Simulation summary

According to DFT-r2SCAN, tetragonal SnTiZn2 [P4/mmm] has an elastic constant C11 of 197 GPa, an elastic constant C12 of 71.3 GPa, an elastic constant C13 of 58.3 GPa, an elastic constant C33 of 188 GPa, an elastic constant C44 of 65.4 GPa and an elastic constant C66 of 59.9 GPa.
According to r2SCAN+rVV10, C8H4KNO2 [P21/c] has an elastic constant C11 of 20.3 GPa, an elastic constant C12 of 11.1 GPa, an elastic constant C13 of 10.2 GPa, an elastic constant C22 of 21.2 GPa, an elastic constant C23 of 11.5 GPa and an elastic constant C33 of 35.1 GPa.
At the DFT-r2SCAN level, Sr2PdSi2 [C2/m] shows an elastic constant C46 of 2.8 GPa.
According to DFT-r2SCAN, Ta3Cr8In [P3m1] has an elastic constant C11 of 375 GPa, an elastic constant C12 of 176 GPa, an elastic constant C13 of 165 GPa, an elastic constant C33 of 388 GPa, an elastic constant C44 of 75.1 GPa and an elastic constant C14 of 2.6 GPa.
At the DFT-r2SCAN level, tetragonal Ni4P4VZr4 [I4/m] shows an elastic constant C11 of 302 GPa, an elastic constant C12 of 112 GPa, an elastic constant C13 of 137 GPa, an elastic constant C33 of 311 GPa, an elastic constant C44 of 120 GPa and an elastic constant C66 of 96.7 GPa.
According to DFT-r2SCAN, monoclinic AuHf4Si4 [C2/m] has an elastic constant C11 of 318 GPa, an elastic constant C12 of 103 GPa, an elastic constant C13 of 80.7 GPa, an elastic constant C22 of 256 GPa, an elastic constant C23 of 124 GPa and an elastic constant C33 of 276 GPa.
At the DFT-r2SCAN level, orthorhombic LaPd4Sb [Cmmm] shows an elastic constant C44 of 22.5 GPa, an elastic constant C55 of 50.0 GPa and an elastic constant C66 of 38.3 GPa.
According to DFT-r2SCAN, orthorhombic Ag2GeO3 [Cmc21] has an elastic constant C11 of 102 GPa, an elastic constant C12 of 66.8 GPa, an elastic constant C13 of 49.5 GPa, an elastic constant C22 of 143 GPa, an elastic constant C23 of 69.5 GPa and an elastic constant C33 of 104 GPa.
According to DFT-r2SCAN, Zr3SiO [Cmcm] has an elastic constant C11 of 250 GPa, an elastic constant C12 of 119 GPa, an elastic constant C13 of 113 GPa, an elastic constant C22 of 224 GPa, an elastic constant C23 of 103 GPa and an elastic constant C33 of 331 GPa.
At the r2SCAN+U level, Ca2ScWO6 [P21/c] shows an elastic constant C46 of 4.8 GPa.
According to DFT-r2SCAN, tetragonal NiPZr4 [P4/mcc] has an elastic constant C11 of 207 GPa, an elastic constant C12 of 115 GPa, an elastic constant C13 of 84.2 GPa, an elastic constant C33 of 204 GPa, an elastic constant C44 of 74.0 GPa and an elastic constant C66 of 23.8 GPa.
According to DFT-r2SCAN, monoclinic CoI2O6 [P21] has an elastic constant C44 of 30.4 GPa, an elastic constant C55 of 30.9 GPa, an elastic constant C66 of 19.5 GPa, an elastic constant C15 of 1.2 GPa, an elastic constant C25 of -0.5 GPa and an elastic constant C35 of 0.1 GPa.
According to DFT-r2SCAN, cubic Co4S8Zn [F-43m] has an elastic constant C11 of 122 GPa, an elastic constant C12 of 64.0 GPa and an elastic constant C44 of 0.5 GPa.
According to DFT-r2SCAN, triclinic Cu4P3Se4 [P-1] has an elastic constant C24 of -7.7 GPa, an elastic constant C25 of -1.2 GPa, an elastic constant C26 of 7.5 GPa, an elastic constant C34 of -12.0 GPa, an elastic constant C35 of -2.4 GPa and an elastic constant C36 of 2.0 GPa.
According to DFT-r2SCAN, cubic CuFeRh4Se8 [F-43m] has an elastic constant C11 of 146 GPa, an elastic constant C12 of 70.1 GPa and an elastic constant C44 of 37.9 GPa.
According to DFT-r2SCAN, tetragonal ScSe5Y4 [I4/mmm] has an elastic constant C11 of 126 GPa, an elastic constant C12 of 87.4 GPa, an elastic constant C13 of 40.0 GPa, an elastic constant C33 of 173 GPa, an elastic constant C44 of 19.4 GPa and an elastic constant C66 of 90.1 GPa.